crystal	space group	theory	remark	energy of mixing from Na2LaSbTe4 and Na2LaSbS4 in the P2/m structure [meV/atom]
Na2LaSbTe3S	Pm	HSE06	doubtful: the cell and its end members may not have kept one structure	-6.803